| formula | space group | case | method | remark | result |
|---|---|---|---|---|---|
| GaPt₂TiSr | I-4m2 | - | hybrid DFT (HSE06) | - | volume 20.1 Å³/atom |
| Zr2PdCu | P4/mmm | - | MACE-MPA-0 (machine-learned potential) | - | enthalpy of formation -0.35 eV atom⁻¹ |
| Ni₃VSe₄ | P-43m | - | hybrid DFT (HSE06) | - | density of states N(E) averaged over approximately E_F ± 0.2 eV 0.976 states/eV per atom |
| Al₄Ag₂MoNb | P-4m2 | - | HSE12s | - | calculated VBM–CBM gap 0.00 eV |
| KCs₂Cl₃ | P-3m1 | - | PET-MAD-S 1.6 (machine-learned potential) | - | Hill shear modulus 7.75 GPa; E_Hill 19.90 GPa; elastic stiffness coefficient c11 24.16 GPa; elastic stiffness coefficient c12 8.37 GPa; elastic stiffness coefficient c13 12.43 GPa; elastic stiffness coefficient c33 23.67 GPa |
| V5Fe3 | Cmmm | - | DFT (r2SCAN) | doubtful: the cells may be in different spin or electronic states, so their differences needn't come from the stated change | volume 12.8 Å³/atom |
| SnNi₄SiO₈ | F-43m | under 2 GPa pressure | rigid-ion Morse (force field) | without LO-TO splitting | top zone-centre optical mode 932 cm^-1 |
| Zn₂CuAg | P6₃/mmc | - | DFT-PBEsol | - | density of states N(E) averaged over approximately E_F ± 0.2 eV 0.361 states/eV per atom |